Simulation summary

crystal; symmetry; theory; result
gallium protactinium chloride (GaPaCl5); No. 15; r2SCAN+rVV10; "distance between the nearest protactinium and chlorine atoms 2.59 Å; distance between the nearest gallium and chlorine atoms 2.90 Å"
lanthanum iridium palladium germanide (La3Ir2Pd2Ge4); No. 71; r2SCAN; "distance between the nearest iridium and germanium atoms 2.47 Å; distance between the nearest palladium and germanium atoms 2.51 Å; distance between the nearest lanthanum and germanium atoms 3.25 Å; distance between the nearest lanthanum and palladium atoms 3.25 Å"